{"compound": "Zn3Ta", "space_group": "P-6m2", "method": "r²SCAN", "density of states within about 0.4 eV of the Fermi level [states/eV per atom]": 0.484}
{"compound": "Cs2KInCl6", "space_group": "Fm-3m", "system": "Pb substituting for In, 1 in 4", "method": "LDA", "remark": "doubtful: it includes the strain energy of another functional's geometry", "substitution energy [eV]": 2.0}
{"compound": "ordered VSe0.25S1.75", "space_group": "P3m1", "method": "r2SCAN+D3(BJ)", "remark": "doubtful: it includes the strain energy of another functional's geometry", "energy of mixing from VSe2 and VS2 in the P-3m1 structure [meV/atom]": -0.621}
{"compound": "NiCoRu2Ge4", "space_group": "Cm", "method": "r²SCAN", "volume [Å³ per atom]": 14}
{"compound": "SnHgCu2Se2Te2", "space_group": "C2", "system": "indium-for-tin substitution, 16.7% In", "method": "LDA", "density of states within about 0.4 eV of the Fermi level [states/eV per atom]": 0.282}
{"compound": "V3Ir", "space_group": "Fm-3m", "method": "HISS+SOC", "density of states within about 0.2 eV of the Fermi level [states/eV per atom]": 0.257, "mean Fermi velocity [10⁵ m/s]": 3.053}
{"compound": "(10-10)-oriented SnIrSc surface", "space_group": "P-62m", "system": "19.5 Å film", "method": "BEEF-vdW", "remark": "doubtful: it includes the strain energy of another functional's geometry", "surface energy [J/m²]": 1.4}
{"compound": "Mn6Fe4CoGe", "space_group": "Amm2", "method": "PET-OMat-S (machine-learned potential)", "transverse speed of sound in a polycrystal [km/s]": 3.122, "elastic Debye temperature [K]": 457.8}
{"compound": "ordered Zr0.25Ti0.75PtPd2", "space_group": "I4/mmm", "method": "HSE06", "remark": "doubtful: the average over energy may be far from the value at the Fermi level itself, and can even change the other way", "density of states within about 0.4 eV of the Fermi level [states/eV per atom]": 0.344}
{"compound": "ordered Cs1.5K0.5In3", "space_group": "I-4m2", "method": "LDA", "remark": "doubtful: it includes the strain energy of another functional's geometry", "energy of formation [eV per atom]": -0.2}
{"compound": "Ce4Pd8CuPtGa6", "space_group": "I-42m", "method": "PBEsol", "volume [Å³ per atom]": 18}
{"compound": "(100)-oriented Zn2CdS3 surface", "space_group": "Imm2", "system": "9.7 Å film", "method": "rev-vdW-DF2", "remark": "doubtful: it includes the strain energy of another functional's geometry", "surface energy [J/m²]": 0.6}
{"compound": "Mo3Cr", "space_group": "P4/mmm", "method": "PET-OMat-S (machine-learned potential)", "elastic constant C44 [GPa]": 83.27, "Poisson's ratio (Hill average)": 0.312, "longitudinal speed of sound in a polycrystal [km/s]": 6.263, "transverse speed of sound in a polycrystal [km/s]": 3.273, "elastic Debye temperature [K]": 444.1}
{"compound": "Ni2KTe2", "space_group": "Fmmm", "method": "PBEsol+DMFT", "largest lasting moment of a d shell in the paramagnet [μB]": 0.216, "largest instantaneous moment of a d shell [μB]": 1.010, "mass enhancement of the quasiparticles": 1.694}
{"compound": "SrNi4SbAs2", "space_group": "P4/mmm", "system": "neutral Ni-on-As antisite, 32-atom cell, from the pure elements", "method": "HSE06", "remark": "doubtful: it includes the strain energy of another functional's geometry", "defect formation energy [eV]": 2.1}
{"compound": "RhCu5", "system": "(010) film, about 7 Å thick, with Ni for the outermost Cu", "method": "PBEsol", "density of states within about 0.2 eV of the Fermi level [states/eV per atom]": 1.435, "spin polarisation near the Fermi level [%]": -59.93, "largest spin moment on one atom [μB]": 0.722}
{"compound": "Ti4CuGa5", "space_group": "P4/m", "method": "PBEsol", "density of states within about 0.2 eV of the Fermi level [states/eV per atom]": 0.631, "shear modulus (Hill average) [GPa]": 70.23, "Young's modulus (Hill average) [GPa]": 178.2, "elastic constant C11 [GPa]": 208.2, "elastic constant C12 [GPa]": 80.19, "elastic constant C13 [GPa]": 97.87}
{"compound": "Ni10ScLa", "space_group": "Pmmm", "system": "neutral interstitial carbon, 24-atom cell", "method": "PBEsol", "density of states within about 0.4 eV of the Fermi level [states/eV per atom]": 1.122, "spin polarisation near the Fermi level [%]": -13.37, "net spin moment of the cell [μB]": 2.763, "largest spin moment on one atom [μB]": 0.254}
{"compound": "(010)-oriented ordered GeS0.5Te0.5 surface", "space_group": "P21/m", "system": "6.0 Å film", "method": "LDA", "electron affinity [eV]": 4.2}
{"compound": "CdAg2P2S6", "space_group": "C2/c", "system": "two-dimensional crystal, 2 layers", "method": "r2SCAN+D3(BJ)", "remark": "doubtful", "hole mass (harmonic mean over directions) [m_e]": 1.065}
{"compound": "SnMnAg2S4", "space_group": "I-4", "system": "lead-for-tin substitution, 1 in 4", "method": "PBEsol+DMFT", "largest lasting moment of a d shell in the paramagnet [μB]": 4.739, "largest instantaneous moment of a d shell [μB]": 4.768}
{"compound": "AlGa2N2P", "space_group": "P63mc", "method": "r2SCAN+D4", "density of states within about 0.4 eV of the Fermi level [states/eV per atom]": 0.040}
{"compound": "BiSn5Se6", "space_group": "C2/m", "method": "PET-OMat-S (machine-learned potential)", "shear modulus (Hill average) [GPa]": 14.69, "Young's modulus (Hill average) [GPa]": 39.85, "Poisson's ratio (Hill average)": 0.356, "longitudinal speed of sound in a polycrystal [km/s]": 3.238, "transverse speed of sound in a polycrystal [km/s]": 1.530, "elastic Debye temperature [K]": 168.5}
{"compound": "ZrTiSe2Te2", "space_group": "P2/m", "system": "sheet, 2 layers", "method": "rVV10", "work function [eV]": 5.2}
{"compound": "Pt5Fe2Ge", "space_group": "Pbam", "system": "aluminum-for-germanium substitution, 1 in 4", "method": "PBEsol", "lattice constant a [Å]": 5.423, "lattice constant b [Å]": 10.67, "lattice constant c [Å]": 3.928, "mean distance from the doped site to its 12 nearest neighbours [Å]": 2.711, "change in volume per atom [%]": -0.210}
{"compound": "ordered Ga0.4Al0.1In0.5P0.4Sb0.6", "space_group": "Cm", "method": "r²SCAN", "volume [Å³ per atom]": 28}
{"compound": "kotoite-type Co3B2O6", "system": "indium-for-cobalt substitution (site 2 of 2), 1 in 12", "method": "r2SCAN+rVV10", "remark": "not the ground state", "net spin moment of the cell [μB]": 32, "largest spin moment on one atom [μB]": 2.656}
{"compound": "CuRu4Zr5", "space_group": "P4/mmm", "method": "r²SCAN", "volume [Å³ per atom]": 17}
{"compound": "AlWNb4", "space_group": "C2/m", "method": "PET-OMat-S (machine-learned potential)", "energy of formation [eV per atom]": 0.0}
{"compound": "AlB2-type MgB2", "space_group": "P6/mmm", "system": "Y substituting for Mg, 1 in 8", "method": "PBEsol", "substitution energy [eV]": -1.4}
{"compound": "(100)-oriented ThLa2CaN4 surface", "space_group": "I4/mmm", "system": "7.7 Å film", "method": "HSE06", "surface energy [J/m²]": 0.7}
{"compound": "Ga6P5Sb", "space_group": "Cm", "system": "neutral gallium on the phosphorus site (site 3 of 3), 36-atom cell, from the pure elements", "method": "LDA", "remark": "doubtful: it includes the strain energy of another functional's geometry", "defect formation energy [eV]": 1.5}